First-principles data

[PBEsol] rhombohedral Mo2WC3 (R32, No. 155): electronic DOS in a window of about ±0.4 eV centered on the Fermi energy = 0.204 states/eV per atom
[HSE06] tetragonal Al5P2As3 (I-4m2, No. 119): calculated bandgap energy = 2.11 eV
[PBE] C15 MgCu2, Ag-on-Cu substitution (Ag_Cu), on 1 of 16 sublattice sites: electronic DOS in a window of about ±0.4 eV centered on the Fermi energy = 0.378 states/eV per atom
[PET-OMat-S (machine-learned potential)] Ga6TeS5, freestanding sheet (remark: doubtful: the cell and its end members may not have kept one structure): E_mix (reference: GaS and GaTe sheets of the same type) = 14.64 meV/atom
[r²SCAN] orthorhombic TiMoCo2Si2 (Pmn21, No. 31): electronic DOS in a window of about ±0.4 eV centered on the Fermi energy = 0.573 states/eV per atom
[PET-MAD-S 1.6 (machine-learned potential)] Ge4TeS3 (Pm-3m): compression modulus = 60 GPa
[LDA] trigonal Ga2Al2N3P (P3m1, No. 156), (11-20) face, 8.3 Å thick film: ionization potential (IP) = 4.88 eV
[optB88-vdW] trigonal MgZn7O8 (P3m1, No. 156): calculated largest gap near E_F = 1.218 eV, calculated gap between the highest occupied and lowest unoccupied levels = 1.218 eV